{"formula": "Ir(CH2CHCH2)2(CH2CHCH)* fragmentation step giving Ir(CH2CHCH2)2* + CH2CHCH* on an Ir(100) slab", "xc": "RPBE//rev-vdW-DF2", "remark": "this method puts whole depositions too far uphill", "reaction energy (each species adsorbed separately) [eV]": -0.70}